First-principles data

DFT-PBEsol run on RhB [I4/mmm] (remark: doubtful: it relaxed to a cell whose proportions differ from the given one's by over 8%) finished: average volume per atom = 11.7 A^3/atom
PET-OMAD-S (machine-learned potential) run on SrCu2SiS4 [I-42m] finished: elastic stiffness constant C44 = 25.27 GPa, ν_VRH = 0.345, longitudinal wave velocity of the polycrystalline aggregate = 4.752 km/s, polycrystalline shear wave velocity = 2.311 km/s, θ_D from the mean sound velocity = 288.9 K
r2SCAN+D3(BJ)-ATM run on ZnCd2C3N6 [C2/m] finished: minimum optical phonon frequency ω_min at the Γ point (imaginary modes negative) = 85.58 cm-1, mean electronic dielectric constant ε_∞ = 4.276, direction-averaged n(0) = 2.068
DFT (LDA) run on ordered Ga0.25Al0.75Sb0.75As0.25 [Pm] finished: compression modulus = 60 GPa
LAK run on L1₂-ordered Pd3Ag, -1.5% biaxial strain in the (001) plane (remark: doubtful) finished: Fermi-surface average of v_F = 3.137 10⁵ m/s
SevenNet-l3i5 (machine-learned potential) run on ordered BaTi0.5Zr0.5O3 [Amm2] finished: average volume per atom = 14.6 A^3/atom
DFT-r2SCAN run on ordered HfSn0.5Ge0.5O4 [Cmmm] finished: E_form = -2.85 eV/atom
PET-OMAD-S+D3(BJ) (machine-learned potential) run on ZnAl2SnN4 [I-4] finished: elastic stiffness constant C44 = 122.7 GPa, ν_VRH = 0.294, longitudinal wave velocity of the polycrystalline aggregate = 7.399 km/s, polycrystalline shear wave velocity = 3.996 km/s, θ_D from the mean sound velocity = 586.4 K
DFT-r2SCAN run on TaNi5 [F-43m], +2.4% uniaxial strain along [111] finished: minimum optical phonon frequency ω_min at the Γ point (imaginary modes negative) = 98.39 cm-1
DFT-r2SCAN run on Mg3GeN [Pm-3m] (remark: without LO-TO splitting) finished: highest-frequency Γ mode without LO–TO splitting = 529 cm-1
DFT-r2SCAN run on Mg3Sc4Rh [P4/mmm] finished: ρ = 3.402 g/cm3, mean nearest-neighbor separation = 3.014 Å, a-axis lattice constant = 3.285 Å, unit cell dimension c = 16.08 Å, mean bond length between the Rh site and its 8 nearest neighbours = 2.789 Å
DFT-PBEsol run on RuNi2Cu [P-6m2], +0.5% biaxial strain in the (11-20) plane finished: average volume per atom = 11.6 A^3/atom
DFT-HSE06 run on Cs3InCl6 [R-3] finished: average volume per atom = 38.0 A^3/atom
DFT-PBEsol run on AgCuZnSnTe4 [I-4] finished: average volume per atom = 29.5 A^3/atom
DFT-PBEsol run on Na3InI2Cl4 [P-1], +3% biaxial strain in the (001) plane (remark: without LO-TO splitting) finished: highest-frequency Γ mode without LO–TO splitting = 215 cm-1
DFT-PBEsol run on Cs2Al2Sb2S [C2/m] finished: direction-averaged hole mass m_h (harmonic mean) = 0.398 m_e, polycrystalline shear modulus in the Voigt-Reuss-Hill approximation = 14.96 GPa, Young's modulus E in the Hill approximation = 36.86 GPa, ν_VRH = 0.232, longitudinal wave velocity of the polycrystalline aggregate = 3.164 km/s
r2SCAN+D3(BJ) run on AlGa2PO7 [Cm] (remark: doubtful: it includes the strain energy of another functional's geometry) finished: E_form = -2.52 eV/atom
DFT-r2SCAN run on ordered Cd0.75Hg0.25SnS [Cm] finished: density of states within about 0.4 eV of the Fermi energy = 0.197 states/eV per atom
TPSS run on Ta2CuCS2 [P3m1] finished: density of states within about 0.2 eV of the Fermi energy = 0.228 states/eV per atom
DFT-HSE06 run on LaAl2Ge2 [P-3m1] (remark: without LO-TO splitting) finished: highest-frequency Γ mode without LO–TO splitting = 301 cm-1
DFT-HSE06 run on ordered BeZn2S2.5Se0.5 [P3m1] finished: theoretical minimum vertical band gap = 3.112 eV
DFT-PBEsol run on CuGaAl [P4/nmm] finished: elastic stiffness constant C33 = 165.5 GPa, elastic stiffness constant C44 = 56.75 GPa, direction-averaged ω_p = 7.893 eV, ħω_p,ab = 8.040 eV, ω_p ∥ c = 7.590 eV, ρ_0λ averaged over transport directions = 9.278 10⁻¹⁶ Ω m²
PET-OMat-S (machine-learned potential) run on Y3InN [Pm-3m], +1.5% biaxial strain in the (001) plane (remark: without LO-TO splitting) finished: highest-frequency Γ mode without LO–TO splitting = 412 cm-1
DFT-PBEsol run on AgHgBi2As2 [Pm] finished: density of states within about 0.2 eV of the Fermi energy = 0.358 states/eV per atom